First-principles data

## Re2Al (space group I4/mmm), V(Al)
LAK + defect scattering theory results
remark: not checked against measurements; may not be converged with the cell's size
average residual resistivity per at.% over crystal directions, dilute limit: 16.8 μΩ cm per at.%